* Ta₂Nb₁₀RuAu₃ (space group #47): DFT (r2SCAN) permittivity at 633 nm (ε1) -7.1, permittivity at 633 nm (ε2) 36
* Zr9In2Sn (space group P4/mmm): DFT (r2SCAN) permittivity at 633 nm (ε1) -3.0, permittivity at 633 nm (ε2) 20
* ScTi₂Zn₆ (space group #191): DFT (r2SCAN) permittivity at 633 nm (ε1) 0.97, permittivity at 633 nm (ε2) 17
* Hf₈C₄N (space group #166): DFT (r2SCAN) permittivity at 633 nm (ε1) 2.3, permittivity at 633 nm (ε2) 16
* Mg₂Ni₅GeB₂ (space group #127): DFT (r2SCAN) permittivity at 633 nm (ε1) -2.8, permittivity at 633 nm (ε2) 16
* Ir₂TiAl (space group #139): DFT (r2SCAN) permittivity at 633 nm (ε1) 21, permittivity at 633 nm (ε2) 16